compound & symmetry & method & crystal density [g/cc] & formation energy with respect to competing phases [meV atom⁻¹] & cohesive energy [eV atom⁻¹] \\
\hline
MoMnAc₂O₆ & P2₁/c & r²SCAN & 8.50 & 46 & 6.19 \\